compound  space group  case  functional  valence band maximum below the vacuum level [eV]
PbBr2 (lead dibromide)  Cmce  two-dimensional crystal, 2L  rev-vdW-DF2  7.08